The (10-10) surface of Sc3CoAl3Sn2 (P-62m) (d_slab = 6.0 Å) was studied in vdW-DF3-opt1, where its DOS within ~0.2 eV of E_F equals 0.717 states/eV per atom.

Within HISS, the (110) surface of Mo3Cr4 (I4/mmm) (4.2 Å film) is found to have a DOS within ~0.2 eV of E_F of 0.853 states/eV per atom.

Within HISS, the (100) surface of AgIn4 (I4/m) (d_slab = 3.4 Å) (remark: doubtful) is found to have a DOS within ~0.2 eV of E_F of 0.591 states/eV per atom.

Within r²SCAN, VCr7 (I4/mmm) is found to have a DOS within ~0.2 eV of E_F of 0.537 states/eV per atom.

The (100) surface of AgInBi (Immm) (8.3 Å film) was studied in r2SCAN+D4 (remark: doubtful), where its DOS within ~0.2 eV of E_F equals 0.408 states/eV per atom.

The (110) surface of VMnFeCo (F-43m) (d_slab = 4.0 Å) was studied in r²SCAN (remark: doubtful), where its DOS within ~0.2 eV of E_F equals 0.712 states/eV per atom, its spin polarization ratio near the Fermi energy equals -48.20 % and its maximum local spin moment equals 3.650 μB.

Ti3Se4 (C2/m) was studied in optB88-vdW, where its DOS within ~0.2 eV of E_F equals 0.917 states/eV per atom.

Within HSE06, the (100) surface of La5IrGa2 (Pbam) (d_slab = 15.8 Å) is found to have a DOS within ~0.2 eV of E_F of 0.778 states/eV per atom.

The (010) surface of Ca6AuZn5 (Cmmm) (d_slab = 15.3 Å) was studied in GGA-PBEsol, where its DOS within ~0.2 eV of E_F equals 0.764 states/eV per atom.

The (11-20) surface of ScMoC2 (P63/mmc) (d_slab = 7.8 Å) was studied in GGA-PBEsol, where its DOS within ~0.2 eV of E_F equals 0.582 states/eV per atom.

The (100) surface of GdPd2Si (Pnma) (d_slab = 7.3 Å) was studied in GGA-PBEsol, where its DOS within ~0.2 eV of E_F equals 0.889 states/eV per atom, its spin polarization ratio near the Fermi energy equals -17.80 % and its maximum local spin moment equals 7.021 μB.

Within r²SCAN, the (100) surface of TaNbSn (I4mm) (d_slab = 7.0 Å) is found to have a DOS within ~0.2 eV of E_F of 0.882 states/eV per atom.

Within r²SCAN, the (100) surface of Ca2Cu2Ga (C2/c) (d_slab = 13.7 Å) is found to have a DOS within ~0.2 eV of E_F of 0.477 states/eV per atom.

The (100) surface of LaNiSiN (P4/nmm) (d_slab = 3.8 Å) was studied in r2SCAN+rVV10, where its DOS within ~0.2 eV of E_F equals 0.285 states/eV per atom.

Within HSEsol, the (110) surface of ScPdCuSn (F-43m) (d_slab = 4.5 Å) is found to have a DOS within ~0.2 eV of E_F of 0.351 states/eV per atom.

The (100) surface of SrPdCuAsSb (P4/nmm) (d_slab = 6.8 Å) was studied in GGA-PBEsol (remark: doubtful), where its DOS within ~0.2 eV of E_F equals 0.579 states/eV per atom.